WC predicts that CaZnO₂ [Pmmn, #59] has a mean atomic volume of 11.5 Å3/atom. SevenNet-l3i5 (machine-learned potential) gives Mn₂CoAl [P4mm, #99] a bulk modulus K of 186 GPa. r2SCAN gives the Ge_Sc defect in rock salt scandium nitride [Fm-3m, #225] (1 of 27 replaced) a ΔE_sub of 5.88 eV. r2SCAN+rVV10 gives the neutral V_Zn defect (next to 2 Ta and 10 Zn) in TaZn₇ [Fm-3m, #225] (supercell of 32 atoms, under tantalum-rich conditions) (remark: doubtful) an E_f of 0.25 eV. PBEsol gives the (110) surface of Mg2FeGa3 [Cmcm] (9.0 Å film) a magnetization M of 0.23 μ_B/atom. r2SCAN predicts that Ag₅Cu₄ [Fmmm, #69] has a mean atomic volume of 14.7 Å3/atom. r2SCAN+SOC predicts that a neutral C vacancy (site 6 of 7) in Sn2Si6C7Ge [R3m] (48-atom cell, from the pure elements) (remark: doubtful: it includes the strain energy of another functional's geometry) has an E_f of 3.75 eV. r2SCAN gives Pd substituting for Ir in LiSr3IrO6 [R-3c] (1 in 4) a lattice constant a of 9.626 angstrom, a unit-cell edge length c of 11.14 angstrom, an avg. dopant–NN distance (6 neighbors) of 2.020 angstrom and a relative change in volume per atom of 0.132 %. HSE06 gives a (1 1 1) slab of RhSn₂ [Fm-3m, #225] (10.9-Å-thick slab) a work function of 4.50 eV. r2SCAN+SOC gives the Sc_Zr defect in Mg₂ZrTiN₄ [P2/m, #10] (1 of 4 replaced) a calculated largest Eg near the Fermi energy of 0.999 eV and a calculated occupied-unoccupied gap of 0.000 eV. HISS gives the Pt_Ir defect in IrNi₂ [I4/mmm, #139] (11.1% Pt substitution) an average DOS within approximately ±0.4 eV of the Fermi level of 0.765 states/eV per atom. r2SCAN+rVV10 gives Nb₃WS₈ [Cm, #8] an average DOS within approximately ±0.4 eV of the Fermi level of 0.544 states/eV per atom. optB86b-vdW gives the La_Ba defect in BaRh₃Ge₂ [P6/mmm, #191] (1 of 6 replaced) (remark: doubtful: it includes the strain energy of another functional's geometry) a ΔE_sub of -0.96 eV. PBEsol gives the neutral N_Ga defect (4-fold site) in Ba₆Ga₅N [R-3c, #167] (supercell size: 24 atoms) an average DOS within approximately ±0.4 eV of the Fermi level of 0.558 states/eV per atom. r2SCAN+rVV10 predicts that the Ni_Rh defect in Ca₂Rh₃P [R-3m, #166] (1 of 12 replaced) has an average DOS within approximately ±0.4 eV of the Fermi level of 0.450 states/eV per atom. WC gives a (1 0 0) slab of Nb₃MoCN₂ [Immm, #71] (4.4-Å-thick slab) a work function of 3.11 eV. HSE06 predicts that Ni₅PdAgBi [Amm2, #38] (remark: doubtful: the cell isn't fully relaxed) has a calculated VBM–CBM gap of 0.00 eV. r2SCAN gives the neutral V_Ge defect in Ti₃GeN₂ [P6₃/mmc, #194] (supercell size: 48 atoms) an average DOS within approximately ±0.4 eV of the Fermi level of 0.482 states/eV per atom. HSE06 gives a (1 0 0) slab of MgHgS₂ [Pna2₁, #33] (14.2-Å-thick slab) a conduction band minimum below the vacuum level of 4.09 eV. PET-OMat-S (machine-learned potential) predicts that Co₆Pd [R-3m, #166] (remark: without LO-TO splitting) has a highest-frequency Γ mode without LO–TO splitting of 262 cm⁻¹. PBEsol gives the (100) surface of RuPd2NiGe2 [P42/nmc] (3.7 Å film) a calculated VBM–CBM gap of 0.00 eV. PBEsol+DMFT predicts that a (1 0 0) slab of SrRuFeGe₂ [I-4m2, #119] (6.1-Å-thick slab) has a largest persistent d-electron local moment in the paramagnet of 2.348 μ_B and a largest instantaneous d-electron local moment of 2.629 μ_B. LDA predicts that a (1 0 0) slab of NbNi₂ [Cmcm, #63] (7.8-Å-thick slab) has an average DOS within approximately ±0.2 eV of the Fermi level of 1.107 states/eV per atom. vdW-DF-C09 predicts that Sn₂TiS₄TeSe [Cm, #8] has an average DOS within approximately ±0.4 eV of the Fermi level of 0.230 states/eV per atom. PET-MAD-S 1.6 (machine-learned potential) predicts that Rh₅AgIn₄ [P4/mmm, #123] (remark: without LO-TO splitting) has a highest-frequency Γ mode without LO–TO splitting of 202 cm⁻¹. HISS predicts that a (11-20) slab of InAu₂Sb [R-3m, #166] (10.4-Å-thick slab) (remark: doubtful: it includes the strain energy of another functional's geometry) has a γ_surf of 0.60 J m-2. HISS+SOC predicts that ZrSnS₃Se [Pmn2₁, #31] has a calculated minimum vertical band gap of 1.806 eV. PBEsol predicts that Ca₃PbGe₂O₈ [C2, #5] has an ε∞ (isotropic average) of 3.942 and a directionally averaged long-wavelength refractive index of 1.985. r2SCAN predicts that a neutral Zn vacancy in ZrPd6Zn [P4/mmm] (32-atom cell, from the pure elements) has an E_f of 2.50 eV. LDA predicts that a (1 0 0) slab of NpOs₂Si₂ [I4/mmm, #139] (6.2-Å-thick slab) has a work function of 4.62 eV. r2SCAN predicts that the neutral Fe_Mn defect (next to 4 Fe and 8 Mn) in CrMn₅Fe₂ [I4/mmm, #139] (supercell size: 32 atoms) (remark: doubtful: the cell may not be fully relaxed) has an average DOS within approximately ±0.4 eV of the Fermi level of 0.949 states/eV per atom. r2SCAN predicts that the neutral V_Mn defect (4-fold site) in BaSr₂Mn₂Si₄O₁₄ [C2, #5] (supercell size: 46 atoms) has a net spin magnetisation per cell of 9 μ_B and a maximum spin magnetic moment on a single atom of 3.376 μ_B.